| crystal | system | theory | remark | result |
|---|---|---|---|---|
| otherwise clean Si(001)-2×1 | reaction SiCl2* → SiCl* + Cl* (decomposition of an adsorbed fragment; the group's Cl moves to a surface Si atom that is two bonds from its site) bridging the two atoms of one dimer (Si and Si), 2.36 nm² cell | RPBE//r2SCAN+rVV10 | r2SCAN+rVV10 missed its lab check on barriers; a state with two lone dangling bonds may have a lower, spin-polarized form | forward reaction barrier, E_a,fwd 0.62 eV; reverse barrier 0.54 eV |
| a-SiO2 surface, OH coverage 4.1 nm⁻² | etch step (*O)SiF3 + HF(g) + H2O(g) → *OH + H2O(g) + SiF4(g) (HF breaking the last Si-O back bond, with H2O as the proton's relay; once the site has reacted with 2 HF), starting geometry around one Si atom: Si-F bonds of 1.56, 1.57 and 1.57 Å, Si-O bond of 1.60 Å, in a cell of 1.45 nm² | r2SCAN+rVV10 | this method missed its lab check on barriers; a higher saddle may lie on the way; a lower path may exist; one patch of a glass that a learned potential made; one site of one small amorphous model; the saddle covers only a later part of the step; the saddle covers only part of the step; the surface is metastable, as it has a lower form | E_a from the adsorbed state 0.71 eV; saddle-point energy relative to the separated reactants -0.52 eV; energy barrier of the back reaction from the adsorbed products 0.40 eV; maximum energy climb along the path through desorption, from any state to a later one 1.03 eV |